First-principles data

β-Si3N4(0001) with 6.0 NH2 and 6.0 NH per nm², reaction N-Hf(NH2)2(NMe2)* + NH3 → N-Hf(NH2)3* + HNMe2 (co-reactant's ligand exchange; following N-H* + Hf(NMe2)4 → N-Hf(NMe2)3* + HNMe2 and then N-Hf(NMe2)3* + NH3 → N-Hf(NH2)(NMe2)2* + HNMe2 and then N-Hf(NH2)(NMe2)2* + NH3 → N-Hf(NH2)2(NMe2)* + HNMe2; the grafted Hf is bonded to one N, one NH and one NH2 of the surface), 1.50 nm² cell; transition-state theory on RPBE//r2SCAN+rVV10 (remark: r2SCAN+rVV10 missed its lab check on barriers; the products lie above the transition state); log10 of the rate constant of crossing the barrier in s⁻¹ (from the adsorbed state, 300 °C) 7.7; log10 of the rate constant of crossing the barrier in s⁻¹ (from the adsorbed state, 400 °C) 8.5
a-SiO2 surface, OH coverage 4.1 nm⁻², etch step (*O)3Si(OH) + HF(g) + NH3(g) → (*O)2SiF(OH) + *OH + NH3(g) (HF breaking the Si-O back bond, with NH3 as the proton's relay), one Si at the site coordinated before the step to O at 1.60, 1.63, 1.64 and 1.64 Å, 1.45 nm² simulation cell; transition-state theory on r2SCAN+rVV10 (remark: this method missed its lab check on barriers; a higher saddle may lie on the way; one patch of a glass that a learned potential made; one site of one small amorphous model; the products lie above the transition state; the saddle covers only a later part of the step; the surface is metastable, as it has a lower form); log10 of the rate constant of crossing the barrier in s⁻¹ (from the adsorbed state, 25 °C) -0.4; log10 of the rate constant of crossing the barrier in s⁻¹ (from the adsorbed state, 250 °C) 5.2; log10 of the rate constant of crossing the barrier in s⁻¹ (from the adsorbed state, 600 °C) 8.2
Si(100)-(2×1) passivated with one Cl per dimer atom (two per dimer), etch step (*Si)SiCl3 + Cl(g) → *Si• + SiCl4(g) (Cl• breaking the last Si-Si back bond; once the site has reacted with 2 Cl2; Ge in place of one of the site's Si neighbours), cell area 1.18 nm²; transition-state theory on rev-vdW-DF2//r2SCAN+rVV10 (remark: r2SCAN+rVV10 missed its lab check on barriers; a lower path may exist; includes the strain of a crowded layer; semilocal DFT tends to lower or remove radicals' barriers); log10 of the rate constant of crossing the barrier in s⁻¹ (from the adsorbed state, 25 °C) 6.5; log10 of the rate constant of crossing the barrier in s⁻¹ (from the adsorbed state, 250 °C) 9.1; log10 of the rate constant of crossing the barrier in s⁻¹ (from the adsorbed state, 600 °C) 10.4
hydroxylated monoclinic HfO2(001), with 7.6 bridging OH per nm², reaction O-H* + (O)2Hf(NMe2)2* → (O)3Hf(NMe2)* + HNMe2 (later ligand exchange; following O-H* + Hf(NMe2)4 → O-Hf(NMe2)3* + HNMe2 and then O-H* + O-Hf(NMe2)3* → (O)2Hf(NMe2)2* + HNMe2; the grafted Hf is bonded to three O of the surface), 1.06 nm² cell; transition-state theory on r2SCAN+rVV10 (remark: this method missed its lab check on barriers; may be largely strain); log10 of the rate constant of crossing the barrier in s⁻¹ (100 °C) 4.3; log10 of the rate constant of crossing the barrier in s⁻¹ (200 °C) 6.3; log10 of the rate constant of crossing the barrier in s⁻¹ (300 °C) 7.6; log10 of the rate constant of crossing the barrier in s⁻¹ (400 °C) 8.5
otherwise H-covered 4H-SiC(000-1), reaction NH2* → NH* + H* (decomposition of an adsorbed fragment; the group's H moves to a surface C atom that is two bonds from its site) at two neighbouring top atoms (C-NH2 and bare C), 0.98 nm² cell; transition-state theory on HSE06-D3(BJ)//r2SCAN+rVV10 (remark: r2SCAN+rVV10 missed its lab check on barriers); log10 of the rate constant of crossing the barrier in s⁻¹ (1100 °C) 8.7; log10 of the rate constant of crossing the barrier in s⁻¹ (1350 °C) 9.4; log10 of the rate constant of crossing the barrier in s⁻¹ (1600 °C) 9.9
otherwise unpassivated Si(001)-(2×1) with Ge in the topmost layer, reaction PH2* → PH* + H* (decomposition of an adsorbed fragment; the group's H moves to a surface Ge atom that is two bonds from its site, and its P atom bonds to a surface Ge atom that is two bonds from its site) at the two atoms of one dimer (Ge-PH2 and Ge-H), surface supercell of 2.36 nm²; transition-state theory on HSE06-D3(BJ)//r2SCAN+rVV10 (remark: r2SCAN+rVV10 missed its lab check on barriers; a spin crossing wasn't calculated; a state with two lone dangling bonds may have a lower, spin-polarized form); log10 of the rate constant of crossing the barrier in s⁻¹ (400 °C) 3.4; log10 of the rate constant of crossing the barrier in s⁻¹ (600 °C) 5.5; log10 of the rate constant of crossing the barrier in s⁻¹ (800 °C) 6.9; log10 of the rate constant of crossing the barrier in s⁻¹ (1000 °C) 7.8
clean (11-20)-oriented AlN surface, reaction Be (adatom) + Al (top layer) → Be (top layer) + Al (adatom) (an adatom's exchange into the top layer), surface supercell of 1.07 nm²; transition-state theory on HSE06-D3(BJ)//r2SCAN+rVV10 (remark: not checked against measurements); log10 of the rate constant of crossing the barrier in s⁻¹ (1100 °C) 8.9; log10 of the rate constant of crossing the barrier in s⁻¹ (1350 °C) 9.5; log10 of the rate constant of crossing the barrier in s⁻¹ (1600 °C) 10.0
bare Rh(111), reaction Me* + H* → CH4 (ligand's removal by adsorbed hydrogen; following CH4 → Me* + H*), 0.99 nm² cell; transition-state theory on r2SCAN+rVV10 (remark: not checked against measurements; r2SCAN+rVV10's magnetism here may be an artefact; the reference surface isn't in its lowest form); log10 of the rate constant of crossing the barrier in s⁻¹ (100 °C) 5.3; log10 of the rate constant of crossing the barrier in s⁻¹ (200 °C) 7.3; log10 of the rate constant of crossing the barrier in s⁻¹ (300 °C) 8.6; log10 of the rate constant of crossing the barrier in s⁻¹ (400 °C) 9.5
W(110) with a terrace F coverage of 3.5 nm⁻², etch step *WO2 + *F → WO2F(g) (the W is an adatom, and takes F from the terrace), cell area 1.13 nm²; transition-state theory on r2SCAN+rVV10 (remark: not checked against measurements; a higher saddle may lie on the way; the products lie above the transition state); log10 of the rate constant of crossing the barrier in s⁻¹ (25 °C) -4.1; log10 of the rate constant of crossing the barrier in s⁻¹ (250 °C) 3.1; log10 of the rate constant of crossing the barrier in s⁻¹ (600 °C) 6.9
clean Si(001)-(2×1), reaction P (second layer) + Si (top layer) → P (top layer) + Si (second layer) (direct exchange between the top two layers; the two bonded atoms swap places directly, with no adatom or vacancy to help), surface supercell of 2.36 nm²; transition-state theory on r2SCAN+rVV10 (remark: not checked against measurements; a bare dimer is flat rather than buckled in some state; its electronic state is in doubt); log10 of the rate constant of crossing the barrier in s⁻¹ (400 °C) 2.7; log10 of the rate constant of crossing the barrier in s⁻¹ (600 °C) 5.2; log10 of the rate constant of crossing the barrier in s⁻¹ (800 °C) 6.7; log10 of the rate constant of crossing the barrier in s⁻¹ (1000 °C) 7.7
otherwise clean Ge(001)-2×1, strained by +1.5% in its plane, reaction SiH2* → SiH* + H* (decomposition of an adsorbed fragment; the group's H moves to a surface Ge atom that is two bonds from its site) bridging the two atoms of one dimer (Ge and Ge), 2.64 nm² cell; transition-state theory on r2SCAN+rVV10 (remark: this method missed its lab check on barriers); log10 of the rate constant of crossing the barrier in s⁻¹ (300 °C) 1.6; log10 of the rate constant of crossing the barrier in s⁻¹ (400 °C) 3.3; log10 of the rate constant of crossing the barrier in s⁻¹ (500 °C) 4.6
amorphous InGaZnO4 with 6.9 OH per nm², reaction O-H* + O-Si(SiCl3)Cl2* → (O)2Si(SiCl3)Cl* + HCl (later ligand exchange; following O-H* + Si2Cl6 → O-Si(SiCl3)Cl2* + HCl; the grafted Si is bonded to one O of the surface; SiCl3 = trichlorosilyl), 1.16 nm² cell; transition-state theory on ωB97M-V//r2SCAN+rVV10 (remark: r2SCAN+rVV10 missed its lab check on barriers; may be largely strain; one patch of a glass that a learned potential made); log10 of the rate constant of crossing the barrier in s⁻¹ (100 °C) 7.9; log10 of the rate constant of crossing the barrier in s⁻¹ (200 °C) 8.9; log10 of the rate constant of crossing the barrier in s⁻¹ (300 °C) 9.6; log10 of the rate constant of crossing the barrier in s⁻¹ (400 °C) 10.0